DFT results

bare Cu(111) versus methylated amorphous SiO2 (a model of SiOCH), with 2.8 Si-CH3 and 1.4 OH per nm², initial uptake of bis(cyclopentadienyl)ruthenium after the inhibitor acetic acid (100 Pa; a layer with a one-molecule gap in each cell wherever it stays, which leaves SiOCH with none), precursor at 10 Pa / transition-state theory on r²SCAN+rVV10 (no better than guessing on published processes) (remark: this method missed its lab check on sticking probabilities; first steps on ideal surfaces, not a film's selectivity; one patch of a glass that a learned potential made; the slab may have a lower form; this approach missed its lab check on selectivity; uptake on Cu(111) is rough; uptake on SiOCH may be too low) / decadic logarithm of the uptake rate ratio r(Cu(111))/r(SiOCH) at 150 °C 0.1 / decadic logarithm of the uptake rate ratio r(Cu(111))/r(SiOCH) at 250 °C -0.7 / decadic logarithm of the uptake rate ratio r(Cu(111))/r(SiOCH) at 350 °C -1.2